Simulation summary

vdW-DF3-opt2 gives CdZn2O3 [Imm2] a mean atomic volume of 13 Å^3/atom.